Relaxed structures from a DFT study of the aqueous cleavage of the Si-O bond of Si(OH)F2-OH by HF2⁻; 3 further explicit waters

They can include metastable forms and fragments. Learned potentials proposed many of the starting structures.

The reactants' complex (4 F, 9 H, 5 O and 1 Si atoms, charge -1, singlet), relaxed in B3LYP-D4 in a continuum of water:
19
pbc="F F F"
O 0.708 1.25 1.893
Si 0.864 2.132 0.568
F 1.391 3.575 1.024
F 2.058 1.556 -0.345
O -0.435 2.391 -0.336
F -1.824 0.447 -1.212
F -2.682 -0.794 0.554
O 0.325 -0.819 -2.187
O -0.285 -1.13 1.87
O 1.276 -2.24 -0.061
H 0.304 0.315 1.885
H -1.002 1.635 -0.68
H -2.317 -0.238 -0.245
H 0.951 -0.116 -2.417
H -0.481 -0.348 -1.868
H -1.179 -1.074 1.471
H 0.265 -1.605 1.194
H 1.112 -3.177 -0.244
H 0.951 -1.758 -0.865

The products' complex (4 F, 9 H, 5 O and 1 Si atoms, charge -1, singlet), relaxed in B3LYP-D4 in a continuum of water:
19
pbc="F F F"
O -1.472 -0.415 -0.228
Si -0.946 -1.709 0.659
F -1.916 -1.229 1.957
F -1.722 -3.154 0.641
O 2.159 0.923 -1.272
F 0.068 -2.265 -0.581
F 0.378 -1.571 1.637
O -0.201 0.303 -2.509
O 1.482 1.119 1.385
O -1.103 2.02 0.986
H -1.028 -0.262 -1.103
H -1.64 2.081 1.789
H -0.038 -0.415 -3.139
H 2.809 0.208 -1.345
H 0.686 0.507 -2.116
H 1.31 0.2 1.654
H 0.581 1.519 1.32
H 1.951 0.98 -0.304
H -1.361 1.161 0.569

An intermediate (4 F, 9 H, 5 O and 1 Si atoms, charge -1, singlet), relaxed in B3LYP-D4 in a continuum of water:
19
pbc="F F F"
O -0.282 -1.674 0.115
Si -0.475 -1.176 -1.467
F 1.201 -0.978 -1.679
F -2.161 -1.379 -1.307
O -0.678 0.44 -1.884
F -0.473 -2.314 -2.655
F 2.088 -1.053 1.484
O -1.485 -0.089 2.019
O 0.879 2.263 -0.551
O 0.99 1.043 1.856
H 1.743 2.307 -0.989
H 0.349 1.626 -1.091
H 0.987 1.527 0.984
H -1.197 -0.722 1.318
H 1.641 -0.124 1.656
H -2.204 0.423 1.617
H 0.63 -1.609 0.461
H -1.602 0.731 -1.878
H 0.048 0.76 1.991

An intermediate (4 F, 9 H, 5 O and 1 Si atoms, charge -1, singlet), relaxed in B3LYP-D4 in a continuum of water:
19
pbc="F F F"
O 1.006 0.662 0.625
Si 2.074 0.133 -0.815
F 3.191 -0.162 -2.027
F 1.985 1.703 -1.26
O 1.003 -0.951 -1.39
F 3.149 -0.329 0.325
F -1.121 -1.795 -0.214
O -2.812 0.116 -0.524
O -1.095 2.092 0.094
O -0.034 -1.266 2.037
H -0.51 -1.594 1.217
H 0.685 -0.068 1.249
H -2.197 -0.666 -0.39
H -0.974 2.642 -0.694
H -1.784 1.415 -0.157
H 0.167 -1.211 -0.902
H 0.199 1.24 0.401
H -3.512 0.011 0.138
H 0.582 -1.971 2.286

An intermediate (4 F, 9 H, 5 O and 1 Si atoms, charge -1, singlet), relaxed in B3LYP-D4 in a continuum of water:
19
pbc="F F F"
O 1.755 0.604 -0.781
Si 1.515 -0.837 -1.499
F 3.064 -0.909 -2.131
F 0.868 -0.89 -2.997
O -0.249 -1.018 -0.896
F 1.772 -2.228 -0.678
F -0.035 2.114 0.272
O -1.762 1.073 -1.299
O -0.575 -1.481 1.639
O -0.41 1.035 2.572
H 1.021 1.132 -0.35
H -0.896 -0.271 -1.118
H -0.291 1.509 1.696
H -1.186 1.589 -0.659
H -2.63 0.999 -0.875
H 0.162 -1.988 2.014
H -0.518 -0.579 2.06
H -0.361 -1.222 0.093
H -1.244 1.368 2.937
